First-principles data

We ran r²SCAN+rVV10 on S4At2O15 (P1) and found that its E_exf is 19.6 meV/Å^2, its energy cost per atom of exfoliating a layer is 68 meV/atom and its vacuum level difference between the two sides of the monolayer is 0.15 eV.